Computed values

According to r²SCAN+rVV10, MeSH adsorbed on Si(100)-(2×1), with one H on each dimer atom (non-dissociative adsorption, θ = 0.85 nm⁻²) (remark: not checked against measurements) has an adsorption energy (negative if bound) of -0.26 eV.

At the DFT (r2SCAN) level, Mg on Zn's site next to Si on Ga's site in InGaZnO4 (P2/m) (Ga and Zn ordered in rows, charge +1, C1 symmetry, local vibrational mode: the 4th highest of 4) (remark: its lab check passed, but had no case like this) shows a harmonic wavenumber of 782 cm-1 and a harmonic wavenumber (³⁰Si in place of ²⁸Si at the defect's Si) of 775 cm-1.

At the RPBE on r²SCAN+rVV10 geometries level, one Zn atom on a free-standing graphene monolayer with a divacancy and 4 substitutional N at its rim (remark: the same calculation in r2SCAN+rVV10 missed its lab check) shows a binding energy (at its deepest site, against the free atom, positive if bound) of 2.57 eV and an energy relative to an adatom on the pristine sheet (at its deepest site) of -2.67 eV.

At the r²SCAN+rVV10 level, Y-doped wurtzite GaN with Y on 33.3% of cation sites ((0001) layer biaxially strained by +3%, one quasi-random Ga32Y16N48 structure, one polar domain) (remark: this method missed its lab check) shows a piezoelectric constant d33,f of a clamped film (along its normal) of 11.21 pm/V.

At the ωB97M-V//ωB97X-D3(BJ) level, the gas-phase dissociation GeEtCl2⁺ → GeCl2 + C2H5⁺ (remark: not checked against measurements) shows a dissociation energy at 0 K of 1.58 eV.

At the hybrid DFT (HSE06) level, an O3≡Si• dangling bond near the SiO2/Si0.5Ge0.5(001) interface, with the Si0.5Ge0.5 pseudomorphically strained to Si (3.6 Å into the amorphous SiO2 from interface 2, total charge 0, reaction: Si• + H2O → Si-OH + H) (remark: one path at one site in one model; an end point may not be fully relaxed; more than one step, with one saddle converged; the path dips below its start; not checked against measurements) shows a forward barrier of 0.53 eV.

According to optB88-vdW//rev-vdW-DF2, CH3I on β-Mo2N(001) with both Mo and N atoms in the terminating layer (remark: the same calculation in rev-vdW-DF2 missed its lab check on binding energies) has a harmonic free energy of adsorption at 10 Pa (200 °C) of -0.06 eV, a harmonic free energy of adsorption at 10 Pa (300 °C) of 0.16 eV and a harmonic free energy of adsorption at 10 Pa (400 °C) of 0.37 eV.

At the binary-encounter-Bethe (BEB) theory on Hartree-Fock orbitals with an ωB97M-V threshold level, gaseous SeO2Br2 (name: dibromodioxoselenium) (remark: not checked against measurements) shows a total electron-impact ionization cross section at 100 eV of 11.8 Å², a total electron-impact ionization cross section at 200 eV of 9.51 Å², a total electron-impact ionization cross section at 500 eV of 5.64 Å² and a total electron-impact ionization cross section at 1000 eV of 3.43 Å².

At the DFT (r2SCAN) level, an aluminum self-interstitial (Al_{i}) in NiAl3 (Pnma) (displacing one Ni atom from its lattice site) shows a relaxation volume (192-site supercell) of 20.2 Å³ and a distance from the defect atom to the nearest Ni atom of 2.42 Å.

At the rev-vdW-DF2//r²SCAN+rVV10 level, acetylacetone (enol) adsorbed on hydroxylated monoclinic HfO2(-111), with 2.3 terminal OH and 2.3 bridging OH per nm² (coverage 0.76 per nm², reacted: split into C5H7O2 (on Hf) and H (on O), 1 O-H bond opened) (remark: not checked against measurements; other products may be lower) shows a reactive adsorption energy from the gas (negative if exothermic) of -1.68 eV.

At the rev-vdW-DF2 level, the band of the bend of NH bonded to two Si (mixed with the torsion of OH bonded to Si; bend of OH bonded to Si; the lower in wavenumber of 2 such; 9 modes per cell) on β-Si3N4(0001) with 6.0 OH and 6.0 NH per nm² (1.5 nm² cell) (remark: such values missed their lab check in r2SCAN+rVV10) shows a harmonic wavenumber (intensity-weighted mean) of 818 cm-1.

According to BEEF-vdW on rev-vdW-DF2 geometries, an ordered monolayer of the phosphonic acid C8H19O3P (R-PO(OH)2 → RPO3H* + ½ H2, R = octyl) on pristine (111) facet of Au (4.58 molecules/nm², 1 per cell) (remark: this kind of calculation missed its lab check; such changes were mostly too negative; without the herringbone reconstruction) has a change in work function on coating of -0.92 eV.

According to B2GP-PLYP-D3(BJ)//ωB97X-D3(BJ), dissociative electron capture by gaseous FeCl(CO)4 to form the FeCl(CO)3⁻ anion and neutral CO (remark: not checked against measurements; the double hybrid and the other functionals disagree; spin-contaminated) has a thermochemical threshold energy at 0 K of -0.73 eV.

At the PBE0-D3(BJ)//ωB97X-D3(BJ) level, the gas-phase dissociative ionization e⁻ + AuMe → Au⁺ + CH3 + 2 e⁻ (remark: not checked against measurements) shows a thermochemical threshold energy at 0 K of 11.85 eV.

According to DFT (r2SCAN), La/Ta co-substituted Pca2₁ Hf0.5Zr0.5O2 (La on 3.12% of cation sites, Ta on 3.12% of cation sites) (zero pressure, single Hf15Zr15LaTaO64 SQS realization, lowest switching path found with all atoms free to move independently, 32 f.u.) (remark: not checked against measurements) has a switching barrier of 48.4 meV per formula unit.

At the hybrid DFT (HSE06) level, polar orthorhombic (Pca21) HfO2 with Lu on 6.25% of the cation sites and compensating vacancies on 1.56% of the O sites (fully relaxed Hf30Lu2O63 supercell, one special quasi-random structure) (remark: not checked against measurements) shows a lattice constant a of 5.253 Å, a lattice constant b of 5.046 Å and a lattice constant c of 5.086 Å.

According to DFT (PBEsol), tetragonal (P42/nmc) HfO2 with Nd on 18.8% of the cation sites and compensating vacancies on 4.69% of the O sites (stress-free, one quasi-random Hf26Nd6O61 cell) (remark: not checked against measurements; the tetragonal cell is distorted, and is tetragonal only on average; nearer to cubic than to tetragonal) has a mean optical permittivity of 5.03.

At the HSE06 on r²SCAN geometries level, a Ga atom (bonded to 4 O; 2.88 Å from the defect) at an O vacancy holding one H (charge +1; as H on metal; the missing O was bonded to 1 Ga and 3 Zn; nearest metals Zn at 1.7 Å, Zn at 1.9 Å, Zn at 2.2 Å, Ga at 2.9 Å and Zn at 2.9 Å) in amorphous oxide with a metal composition of In:Ga:Zn = 1:3:6 (remark: such values missed their lab check; a learned potential made the glass) shows a quadrupole coupling C_Q of ⁷¹Ga of 39.5 MHz.

According to rev-vdW-DF2, AlHMe2 adsorbed on bare Rh(111) (non-dissociative adsorption, θ = 1.01 nm⁻²) (remark: at best metastable, as a reacted form is lower in r2SCAN+rVV10) has a shortest bond from adsorbate Al to surface Rh of 2.45 Å.

According to TASK on r²SCAN geometries, the F-43m InP host with tin incorporated at 3.7% of the indium lattice positions (7.3×10²⁰ cm⁻³) (non-SOC calculation, ordered array of charge-neutral dopants, undoped r2SCAN+rVV10 cell parameters) (remark: not checked against measurements; its carriers are neither clearly free nor bound; the conduction band edge is ill-defined) has a shift on doping of the lowest level into which the conduction band edge splits of -0.276 eV, a spectral weight of the lowest level into which the conduction band edge splits of 58 %, a shift on doping of the second-lowest level into which the conduction band edge splits of 0.204 eV and a spectral weight of the second-lowest level into which the conduction band edge splits of 40 %.

At the rev-vdW-DF2 level, Al(C2H5)Cp adsorbed on Al-terminated Al3Ti(110) (remark: this method missed its lab check) shows a formation energy (against Al(s), CH4(g) and H2(g)) of 5.96 eV.

According to ωB97M-V//r²SCAN+rVV10, EtOH adsorbed on hydroxylated β-Ga2O3(010), with 5.8 terminal OH and 5.8 bridging OH per nm² (coverage 0.73 per nm², intact) (remark: not checked against measurements) has an adsorption energy (negative if bound) of -1.09 eV.

At the DFT (PBEsol) level, interstitial F in a stack of orthorhombic Hf0.5Zr0.5O2 between TiN(111) electrodes with 5.6 more O per nm² (2.1 Å from the electrode's outer plane at interface 2, 6.3×10¹³ per cm²) (remark: one site in one model; the oxide holds a little charge at the Fermi level; only its sign was checked against measurements) shows a shift of the electron barrier (positive if the effective work function rises) of 0.12 eV.

According to CCSD(T)//ωB97X-D3(BJ), the gas-phase dissociative ionization e⁻ + HfI(NMe2) → HfI⁺ + NMe2 + 2 e⁻ (remark: not checked against measurements) has a thermochemical threshold energy at 0 K of 11.13 eV.